{"compound": "gaseous TiF4(NCMe)", "system": "name: (acetonitrile)tetrafluorotitanium", "method": "binary-encounter-Bethe (BEB) theory on G0W0 levels//ωB97X-D3(BJ)", "remark": "not checked against measurements", "total ionization cross section at an incident electron energy of 15 eV [Å²]": 0.233, "total ionization cross section at an incident electron energy of 20 eV [Å²]": 2.63, "total ionization cross section at an incident electron energy of 30 eV [Å²]": 7.02, "total ionization cross section at an incident electron energy of 50 eV [Å²]": 11.5, "total ionization cross section at an incident electron energy of 70 eV [Å²]": 13.3, "total ionization cross section at an incident electron energy of 100 eV [Å²]": 14.0}
{"compound": "amorphous SiO2 with 4.1 OH per nm²", "system": "reaction O-H* + O-Ta(OEt)4* → (O)2Ta(OEt)3* + EtOH (later ligand exchange; following O-H* + Ta(OEt)5 → O-Ta(OEt)4* + EtOH; the grafted Ta is bonded to one O and one OH of the surface), 1.45 nm² cell", "method": "HSE06-D3(BJ)//r2SCAN+rVV10 with a ωB97M-V cluster correction", "remark": "not checked against measurements; one patch of a glass that a learned potential made", "reaction energy ΔE with the products at infinite separation [eV]": 0.75, "ΔEr to the adsorbed state, before desorption [eV]": -0.25, "desorption energy of the gas-phase product [eV]": 1.00}
{"compound": "fcc iridium Σ9 (221)[1-10] symmetric tilt grain boundary", "system": "uniaxial tensile strain along the GB normal, no Poisson contraction, 0 K, 76-site bicrystal, narrowest width 5.4 Å, GB separation 13 Å, cutoff energy 450 eV", "method": "DFT-r2SCAN", "mean lateral stress σ_lat at the normal-stress peak, tension positive [GPa]": 15.2, "shear stress on the boundary plane at the peak normal stress [GPa]": 0.1}
{"compound": "2H-AlN", "system": "W_Al, total magnetic moment 3 μB for q = 0 and 4 μB for q = -1", "method": "DD-r2SCAN", "remark": "the spin is unsure", "generalized coordinate change ΔQ, charge states 0/-1 [amu^½ Å]": 2.96, "largest atomic displacement between the 0 and -1 charge states [Å]": 0.20}
{"compound": "substrate-free Hf₀.₅Zr₀.₅O₂ film 8 cation layers thick, cut parallel to the (100) plane of the tetragonal P42/nmc crystal", "system": "3.6 × 3.6 × 5.2 Å cell setting, Hf/Zr ordered in alternate layers, 3 excess O bound as peroxide per 37 Å² of each surface", "method": "r2SCAN+rVV10", "remark": "not checked against measurements; it may have no barrier to the lower form; only metastable", "mean bond length of peroxide O bound to 3 cations (at the face with the higher vacuum level) [Å]": 2.20, "mean Bader charge of peroxide O bound to 3 cations (at the face with the higher vacuum level) [e]": -0.80}
{"compound": "β-Ga₂O₃", "system": "Nb_Ga, Ga site with O coordination number 6 and average bond distance 2.00 Å, supercell moment 0 μB for charge +2, 1 μB for charge +1", "method": "DFT-HSE06", "remark": "the host also self-traps holes; such energies were too low in their lab check", "vertical emission energy for radiative hole capture at charge state +1 [eV]": 2.00, "vertical optical ionization energy, hole to the valence band, initial charge state +2 [eV]": 4.15}
{"compound": "zircon-type HfSiO₄", "system": "La_Hf–Al_Si center, charge -1, spin 1/2, about C1 symmetry, nucleus: O with 1 Si at 1.64 Å and 2 Hf at 2.14 to 2.28 Å, 2.37 Å from the atom with the most spin", "method": "PBEsol on HSE06 geometries", "¹⁷O isotropic hyperfine coupling constant [MHz]": -23.3, "anisotropic ¹⁷O hyperfine coupling constant b (A∥ = a + 2b) [MHz]": -29.0, "eQV_zz/h at the ¹⁷O nucleus [MHz]": 2.36, "spin-up minus spin-down electron count in the atom's Voronoi cell [electrons]": 0.180}
{"compound": "amorphous SiOCN with 11 at.% H (Si₄₀O₄₀N₁₈C₁₀H₁₄ model)", "system": "reaction Si-C + HCl → Si-Cl + H-C of one molecule with one Si-C bond, transition-state structure for one Si–C bond (initially 1.98 Å) chosen for its low-lying TS, where the attacked Si has 3 O and 1 C neighbors and the leaving C has 2 H and 2 Si, at 101°, 102° and 140° to the bond", "method": "r2SCAN+rVV10", "remark": "the glass is a bond-switching model; a higher saddle may lie on the way", "Bader charge on Si at the site of attack [e]": 3.16, "QTAIM charge of the leaving C atom [e]": -0.82, "partial charge (Bader) on the molecule's Cl [e]": -0.78, "Bader effective charge of the H atom that undergoes transfer [e]": 0.04}